Calculated properties

Within DFT (r2SCAN), V2MnB2 in P4/mbm is found to have a ratio of absorption cross-section to particle volume for a small sphere suspended in water at wavelengths of 400 to 700 nm of 10 μm²/μm³ and a ratio of absorption cross-section to particle volume for a small sphere suspended in water at wavelengths of 700 to 1350 nm of 4.2 μm²/μm³.
orthorhombic Ir₂RhV in Ama2 was studied in DFT (r2SCAN), where its ratio of absorption cross-section to particle volume for a small sphere suspended in water at wavelengths of 400 to 700 nm equals 5.3 μm²/μm³ and its ratio of absorption cross-section to particle volume for a small sphere suspended in water at wavelengths of 700 to 1350 nm equals 2.2 μm²/μm³.
Within DFT (r2SCAN), tetragonal Zn₈Pd₄Ba in I4/mmm is found to have a ratio of absorption cross-section to particle volume for a small sphere suspended in water at wavelengths of 400 to 700 nm of 23 μm²/μm³ and a ratio of absorption cross-section to particle volume for a small sphere suspended in water at wavelengths of 700 to 1350 nm of 4.1 μm²/μm³.
CaAuGe in Pnma was studied in DFT (r2SCAN), where its ratio of absorption cross-section to particle volume for a small sphere suspended in water at wavelengths of 400 to 700 nm equals 13 μm²/μm³ and its ratio of absorption cross-section to particle volume for a small sphere suspended in water at wavelengths of 700 to 1350 nm equals 6.3 μm²/μm³.
Mg2Ga7Al2 in P-1 was studied in DFT (r2SCAN), where its ratio of absorption cross-section to particle volume for a small sphere suspended in water at wavelengths of 400 to 700 nm equals 6.2 μm²/μm³ and its ratio of absorption cross-section to particle volume for a small sphere suspended in water at wavelengths of 700 to 1350 nm equals 1.9 μm²/μm³.
tetragonal PtPd₃La₂Sb₄ in P4̄m2 was studied in DFT (r2SCAN), where its ratio of absorption cross-section to particle volume for a small sphere suspended in water at wavelengths of 400 to 700 nm equals 18 μm²/μm³ and its ratio of absorption cross-section to particle volume for a small sphere suspended in water at wavelengths of 700 to 1350 nm equals 7.6 μm²/μm³.
Within DFT (r2SCAN), YCuBN in P4/nmm is found to have a ratio of absorption cross-section to particle volume for a small sphere suspended in water at wavelengths of 400 to 700 nm of 36 μm²/μm³ and a ratio of absorption cross-section to particle volume for a small sphere suspended in water at wavelengths of 700 to 1350 nm of 7.7 μm²/μm³.
CaHf2Zr3N6 in C2/m was studied in DFT (r2SCAN), where its ratio of absorption cross-section to particle volume for a small sphere suspended in water at wavelengths of 400 to 700 nm equals 49 μm²/μm³ and its ratio of absorption cross-section to particle volume for a small sphere suspended in water at wavelengths of 700 to 1350 nm equals 2.8 μm²/μm³.
Within DFT (r2SCAN), monoclinic Nb₄CTe₅ in C2/m is found to have a ratio of absorption cross-section to particle volume for a small sphere suspended in water at wavelengths of 400 to 700 nm of 12 μm²/μm³ and a ratio of absorption cross-section to particle volume for a small sphere suspended in water at wavelengths of 700 to 1350 nm of 5.7 μm²/μm³.
orthorhombic Ir₃ZrMg₂ in Cmmm was studied in DFT (r2SCAN), where its ratio of absorption cross-section to particle volume for a small sphere suspended in water at wavelengths of 400 to 700 nm equals 17 μm²/μm³ and its ratio of absorption cross-section to particle volume for a small sphere suspended in water at wavelengths of 700 to 1350 nm equals 5.6 μm²/μm³.
cubic Ga₃RuY in Pm3̄m was studied in DFT (r2SCAN), where its ratio of absorption cross-section to particle volume for a small sphere suspended in water at wavelengths of 400 to 700 nm equals 13 μm²/μm³ and its ratio of absorption cross-section to particle volume for a small sphere suspended in water at wavelengths of 700 to 1350 nm equals 4.6 μm²/μm³.
rhombohedral Mg₁₇Ba₂ in R3̄m was studied in DFT (r2SCAN), where its ratio of absorption cross-section to particle volume for a small sphere suspended in water at wavelengths of 400 to 700 nm equals 12 μm²/μm³ and its ratio of absorption cross-section to particle volume for a small sphere suspended in water at wavelengths of 700 to 1350 nm equals 2.9 μm²/μm³.